First-principles data

* SiMe2(OMe)2 adsorbed on α-cristobalite SiO2(101) with 4.9 single silanols per nm², molecularly adsorbed at 0.61 per nm²: r2SCAN+rVV10 Q_Bader(adsorbate), net 0.06 e, adsorption-induced change in vacuum level, ΔE_vac -0.59 eV
* an O vacancy in amorphous InGaZnO4 of low density (4.75 g/cm³), 168-atom sample no. 7: DD-PBE0 + transition-state theory with r2SCAN prefactors (remark: a learned potential made the glass; not checked against measurements) log₁₀ D_eff (cm² s⁻¹) at 100 °C, accounting for trapping in charge state 0, with the Fermi level at the conduction-band minimum -48.1, log₁₀ D_eff (cm² s⁻¹) at 200 °C, accounting for trapping in charge state 0, with the Fermi level at the conduction-band minimum -38.5, log₁₀ D_eff (cm² s⁻¹) at 300 °C, accounting for trapping in charge state 0, with the Fermi level at the conduction-band minimum -32.3, log₁₀ D_eff (cm² s⁻¹) at 400 °C, accounting for trapping in charge state 0, with the Fermi level at the conduction-band minimum -27.9